At the r²SCAN+rVV10 level, CuAuSn2Se4 (Fmm2) shows a ΔEf of -0.22 eV atom⁻¹. According to DFT-HSE06, Cu2GeSeS2 (Imm2) has a calculated VBM–CBM gap of 0.69 eV. At the r²SCAN+rVV10 level, Dy5C2Br9 (P2_1/c) shows a valence-band hole effective mass at an angle of 5° to the reciprocal axis c* of 6.6 mₑ, a hole eff. mass (b direction) of 18 mₑ and a m* of holes at 5° from the a-axis of 30 mₑ. At the DFT-r2SCAN level, FeRu3 (Pmm2) shows a ΔEf of 0.08 eV atom⁻¹.